Simulation summary

Within r2SCAN+U, CuFe₂(P₂O₇)₂ (P2₁/c, No. 14) is found to have a site-averaged Cu spin moment (incl. induced contributions) of 1 μ_B and a site-averaged Fe spin moment (incl. induced contributions) of 5 μ_B.
ZrWMn (Imma) was studied in r²SCAN, where its site-averaged Mn spin moment (incl. induced contributions) equals 1.43 μ_B.
Within r2SCAN+U, In2GaVO6 (R3) is found to have a site-averaged V spin moment (incl. induced contributions) of 2 μ_B.
Within r²SCAN, francium potassium silver fluoride (Fr₂KAgF₆) (Fm-3m, No. 225) is found to have a site-averaged Ag spin moment (incl. induced contributions) of 2 μ_B.
intermetallic YNi₄Pt (F-43m, No. 216) was studied in r²SCAN, where its site-averaged Ni spin moment (incl. induced contributions) equals 0.50 μ_B.
TlNiAlF6 (P312) was studied in r2SCAN+U, where its site-averaged Ni spin moment (incl. induced contributions) equals 2 μ_B.
Within r²SCAN, barium manganese arsenide (BaMn₂As₂) (I4/mmm, No. 139) is found to have a site-averaged Mn spin moment (incl. induced contributions) of 4.48 μ_B.
AgNiS2 (R-3m) was studied in r²SCAN, where its site-averaged Ni spin moment (incl. induced contributions) equals 0.93 μ_B.
Within r²SCAN, Li6Gd(BO3)3 (P21/c) is found to have a site-averaged Gd spin moment (incl. induced contributions) of 7 μ_B.
Within r2SCAN+rVV10, C₄H₁₃N₃NiO₆V₂ (P-1, No. 2) is found to have a site-averaged Ni spin moment (incl. induced contributions) of 2 μ_B.
Within r²SCAN, PdSbO4 (Cmmm) is found to have a site-averaged Pd spin moment (incl. induced contributions) of 0.72 μ_B.
ordered CoGa₀.₅Al₀.₅ (P4/mmm, No. 123) was studied in r²SCAN, where its site-averaged Co spin moment (incl. induced contributions) equals 0.49 μ_B.
Within r2SCAN+U, Ca₂NiPoO₆ (P2₁/c, No. 14) is found to have a site-averaged Ni spin moment (incl. induced contributions) of 2 μ_B.
Ba2InRhO6 (Fm-3m) was studied in r²SCAN, where its site-averaged Rh spin moment (incl. induced contributions) equals 1.99 μ_B.
barium rhodium gold arsenide (Ba₂RhAuAs₂) (P-6m2, No. 187) was studied in r²SCAN, where its site-averaged Rh spin moment (incl. induced contributions) equals 0.52 μ_B.
thallium mercury manganese chloride (Tl₂HgMnCl₆) (C2/m, No. 12) was studied in r2SCAN+U+rVV10, where its site-averaged Mn spin moment (incl. induced contributions) equals 5 μ_B.
KMnICl₂ (P2₁/m, No. 11) was studied in r2SCAN+U+rVV10, where its site-averaged Mn spin moment (incl. induced contributions) equals 5 μ_B.
Within r²SCAN, magnesium iron oxide (Mg₄FeO₅) (P-1, No. 2) is found to have a site-averaged Fe spin moment (incl. induced contributions) of 3.95 μ_B.
Within r2SCAN+U, ZnFeO(PO₄) (Cc, No. 9) is found to have a site-averaged Fe spin moment (incl. induced contributions) of 5 μ_B.
Within r2SCAN+U, RbBaMoF6 (P-31c) is found to have a site-averaged Mo spin moment (incl. induced contributions) of 3 μ_B.
lanthanum rhodium iridium antimonide (La₂Rh₃IrSb₄) (P-4m2, No. 115) was studied in r²SCAN, where its site-averaged Ir spin moment (incl. induced contributions) equals 0.32 μ_B.
Within r²SCAN, scandium iron cobalt boride (ScFeCoB₂) (I-4m2, No. 119) is found to have a site-averaged Fe spin moment (incl. induced contributions) of 2.01 μ_B and a site-averaged Co spin moment (incl. induced contributions) of 0.64 μ_B.
Within r²SCAN, intermetallic YCo₂In₅ (Immm, No. 71) is found to have a site-averaged Co spin moment (incl. induced contributions) of 1.15 μ_B.
intermetallic Ti₂VIn (P4/mmm, No. 123) was studied in r²SCAN, where its site-averaged V spin moment (incl. induced contributions) equals 1.14 μ_B.